* encounter complex for gas-phase conversion of InHCl2 and BH3 into InH2Cl and BH2Cl by ligand exchange, spin singlet: ωB97X-D3(BJ) In–Cl distance (bond broken in the reaction) 2.29 Å, MBO of the In–Cl bond that breaks in the reaction 1.05, B–H distance (bond broken in the reaction) 1.29 Å, MBO of the B–H bond that breaks in the reaction 0.59, indium–hydrogen distance for the bond that the reaction forms 1.94 Å, Mayer bond order of the In–H bond formed in the reaction 0.35